First-principles data

rev-vdW-DF2 run on Co/Si-terminated CoSi(100) with adsorbed SiH₃ (remark: this method missed its lab check) finished: energy of formation from SiH₄(g) and H₂(g) = -1.21 eV
HISS run on O vacancy near the amorphous SiO₂/amorphous InGaZnO₄ interface, z = 5.6 Å into a-SiO₂ (z = 0 at interface 1), bonding neighbors: 2 Si, EF = 0 at the a-InGaZnO₄ VBM, O₂ molecules as chemical potential reference (remark: one site in one model; not converged with the cell's size; not checked against measurements) finished: formation energy, charge state +2 = -2.45 eV, formation energy, charge state +1 = 1.52 eV